Computed values

Within B2GP-PLYP-D3(BJ)//ωB97X-D3(BJ), the gas-phase dissociative electron attachment e⁻ + Si(CH2SiMe3)(OMe)3 → Si(CH2SiMe3)(OMe)2 + OCH3⁻ (remark: not checked against measurements) is found to have a 0 K thermochemical limit for the reaction of 3.72 eV.

Within transition-state theory on r2SCAN+rVV10, the reaction [C5H7O2]* + WF6 → F* + [C5H7O2]WF5 at a full inhibitor layer of acetylacetone (enol) (bound by Hacac + NH2* → C5H7O2* + NH3; 3.4 per nm²), less one molecule per cell, on amorphous Si$_3$N$_4$, surface groups: 4.3 NH$_2$/nm² + 4.3 NH/nm² (1.16 nm² slab cell, gas phase at 10 Pa) (remark: not checked against measurements; from a constrained structure, not a true saddle; its edge-sharing tetrahedra may be unusually reactive; one patch of a glass that a learned potential made; the slab has a lower form; with estimated vibrations) is found to have a log10(A / s⁻¹) for the reaction from the adsorbed state at 400 °C of 12.7 and a decadic logarithm of the rate coefficient in s⁻¹ for reaction out of the adsorbed state at 400 °C of -5.4.

A Zn atom (neighbours O at 1.90, 1.94 and 2.04 Å; nearest metal Ga at 2.87 Å; 1.99 Å from the defect) at an O vacancy (charge +1; the missing O was bonded to 1 In, 1 Ga and 2 Zn; nearest metals Ga at 1.8 Å, Zn at 2.0 Å, In at 2.5 Å, Zn at 2.6 Å and Ga at 3.2 Å) in amorphous In-Ga-Zn-O (In:Ga:Zn = 1:1:4) was studied in HSE06 on r2SCAN geometries (remark: a learned potential made the glass; this form is never the stable one in HSE06), where its s contribution to the local spin moment in the PAW sphere equals 0.017 electrons, its n$_p$↑ − n$_p$↓ within the atomic PAW sphere equals 0.032 electrons and its local d spin magnetization in the PAW sphere equals 0.014 electrons.

Within harmonic transition-state theory on optB88-vdW//rev-vdW-DF2, the reaction Mo(C6H6)* → Mo* + C6H6* on Si-terminated hexagonal MoSi2(10-11) (remark: the same calculation in rev-vdW-DF2 missed its lab check on barriers; the saddle has no imaginary mode on a rigid slab; a much lower path may exist; DFT didn't follow the whole path) is found to have a decadic logarithm of the forward rate coefficient in s⁻¹ at 200 °C of -16.7, a decadic logarithm of the forward rate coefficient in s⁻¹ at 300 °C of -11.6, a decadic logarithm of the forward rate coefficient in s⁻¹ at 400 °C of -7.9 and a log10 of the reverse rate constant in s⁻¹ at 300 °C, per site at unit coverages of 1.2.

gaseous B(allyl)Cl2⁺ (doublet, cation of: (allyl)dichloroborane) was studied in ωB97X-D3(BJ), where its shortest center-to-ligand B-C distance equals 1.697 angstrom, its center-to-ligand d$_{max}$(B–C) equals 3.238 angstrom, its distance between the central B atom and a coordinating Cl atom equals 1.708 angstrom, its ∠Cl–B–Cl equals 126 °, its smallest Cl-B-allyl angle equals 107 degrees and its largest Cl-B-allyl angle equals 118 degrees.

Within PBEsol, the band of the rock of CH3 bonded to Si (the highest in wavenumber of 3 such; one mode per cell) at the reacting site after the step SiMe3(NMe2) → SiMe3* + NMe2* on bare AlN(10-10) (0.9 nm² cell) (remark: not checked against measurements; the product may have lower forms) is found to have an infrared intensity per cell for polarization perpendicular to the surface of 67 km/mol.

An In atom (neighbours O at 2.10, 2.10, 2.27 and 2.32 Å; nearest metal Zn at 2.84 Å; 1.92 Å from the defect) with the most spin in its sphere at an O vacancy (charge +1; the missing O was bonded to 1 In and 3 Zn; nearest metals Zn at 1.9 Å, In at 1.9 Å, Zn at 2.3 Å, Zn at 2.5 Å and Zn at 3.5 Å) in amorphous In-Ga-Zn-O (In:Ga:Zn = 1:1:2) was studied in LAK on r2SCAN geometries (remark: a learned potential made the glass; this form is never the stable one in HSE06), where its s contribution to the local spin moment in the PAW sphere equals 0.114 electrons, its n$_p$↑ − n$_p$↓ within the atomic PAW sphere equals 0.083 electrons and its local d spin magnetization in the PAW sphere equals 0.004 electrons.

Within r2SCAN with semicore states, an O atom (bonded to 2 In and 2 Zn at 1.97 to 2.19 Å) in indium zinc oxide (amorphous, 1 In per 1 Zn) (melt-quench model no. 1, without defects) (remark: such values missed their lab check; a learned potential made the glass) is found to have a ¹⁷O quadrupolar coupling constant C_Q of -1.14 MHz.

NH/Mo(110) was studied in r2SCAN+rVV10//rev-vdW-DF2 (remark: the same calculation in rev-vdW-DF2 missed its lab check), where its E$_f$ (vs. NH$_3$(g), H$_2$(g)) equals -1.52 eV.

Within PBEsol on HSE06 geometries, N on O's site in HfZrO4 (space group Pc) (polar orthorhombic phase, Hf and Zr in alternate (001) planes, charge +2, spin 1/2, on the O site with 2 Hf and 1 Zr at a mean 2.11 Å, about C1 symmetry, nucleus: Zr with 7 O at 2.02 to 2.45 Å, 3.25 Å from the atom with the most spin) (remark: the isotropic part is numerically unsure by about 3 MHz; the isotropic part lacks core polarization) is found to have an isotropic hyperfine parameter a for zirconium-91 of -15.0 MHz.

The mean line of the regular Hf atoms inside the amorphous HfO2 in a stack of amorphous HfO$_2$ on an amorphous SiO$_2$ substrate was studied in HSE06 ΔSCF (remark: one small model of the interface), where its offset of the Hf 4f binding energy, referenced to the amorphous HfO$_2$ VBM, from the vacuum-referenced value for HfF$_4$ vapor equals -11.50 eV.

Within RPBE, GaAs (space group F$\bar{4}$3m, no. 216) (hydrostatic pressure fixed at 8 GPa) is found to have a lattice parameter along the a axis of 5.594 angstrom. In the lab, GaAs (F-43m) at ambient pressure shows a = 5.653 Å (300 K).